[B3LYP-D4/C-PCM with 12 explicit outer waters] [GeCl(OH)3] (solvent: water), tetrahedral, singlet: average bond distance r(Ge–Cl) = 2.161 Å, mean bond length ⟨Ge–OH⟩ = 1.769 Å, number of H-bonds donated by the solute to the outer waters = 3, hydrogen-bond number NHB (donor: outer waters, acceptor: solute) = 3